With r2SCAN meta-GGA, we obtain for B replacing Ga adjacent to Li replacing Ga in gallium nitride (charge -1, C1 symmetry, local vibrational mode: the 5th highest of 9, in a phonon gap) (remark: its lab check passed, but had no case like this) an isotope shift of the harmonic wavenumber (¹⁰B in place of ¹¹B at the defect's B) of 4.2 cm-1.
Calculations on P replacing Si adjacent to an interstitial H atom in 3C-silicon carbide in F$\bar{4}$3m (3C polytype, charge 0, C3v symmetry, local vibrational mode: the highest of 4 found about its light atoms, 2-fold degenerate) with r2SCAN meta-GGA (remark: the defect has a further local mode, which wasn't calculated) yield an isotope shift of the harmonic wavenumber (D in place of the defect's H) of -384.7 cm-1 and a harmonic H/D wavenumber ratio (D in place of the defect's H) of 1.359.